Computed values

compound; method; remark; rate per path of hopping in the easiest direction (25 °C) [s⁻¹]; rate per path of hopping in the easiest direction (100 °C) [s⁻¹]; rate per path of hopping in the easiest direction (250 °C) [s⁻¹]; rate per path of hopping in the easiest direction (400 °C) [s⁻¹]
Co_1 on Ir(100); transition-state theory on PBEsol with r2SCAN+rVV10's prefactor; the same calculation in r2SCAN+rVV10 missed its lab check on barriers; 0.00011; 0.24; 1600; 210000
Co_1 on Ta(110); transition-state theory on RPBE with r2SCAN+rVV10's prefactor; "the same calculation in r2SCAN+rVV10 missed its lab check on barriers; functionals disagree on its spin"; 4800; 270000; 2.7e+07; 3.4e+08